| formula | space group | case | functional | remark | result |
|---|---|---|---|---|---|
| HgSSeZn | P3m1 | ε_biax = -0.5% in the (11-20) plane | PBEsol | - | unit-cell edge length a 4.014 angstrom; c-axis lattice parameter 6.751 angstrom; crystal density 6.609 g/cc; average nearest-neighbour interatomic distance 2.434 angstrom; shortest S nearest-neighbour distance 2.402 angstrom; longest S bond length in the first coordination shell 2.500 angstrom |
| ScH2F | P4/mmm | - | PBEsol | - | conduction-band effective mass 0.94 m_0 |
| yttrium bismuth indium oxide (YBiIn2O6) | P-3m1 | - | PBE | doubtful: it includes the strain energy of another functional's geometry | formation enthalpy -1.90 eV/atom |
| cobalt monoselenide | P6_3/mmc | -3.6% [0001] uniaxial strain, lateral dimensions fixed | PET-OMat-S (machine-learned potential) | without LO-TO splitting | highest phonon wavenumber at q = 0 (without LO–TO splitting) 277 cm-1 |
| HfSSe | P3m1 | - | rev-vdW-DF2 | - | average volume per atom 23.2 A^3/atom |
| AsBiMnSr | I4/mmm | - | PET-OMat-S (machine-learned potential) | - | c44 15.54 GPa; ν_VRH 0.047; longitudinal wave velocity of the polycrystalline aggregate 2.596 km s⁻¹; shear sound speed (polycrystalline) 1.790 km s⁻¹; ΘD (elastic) 193.1 K |
| molybdenum tin sulfide (MoSn4S10) | P-3m1 | - | vdW-DF-cx | doubtful: the average over energy may be far from the value at the Fermi level itself, and can even change the other way | density of states within about 0.4 eV of the Fermi energy 0.205 states/eV per atom |
| Ge3Si5 | R3m | - | PET-OMAD-S (machine-learned potential) | - | formation enthalpy 0.01 eV/atom |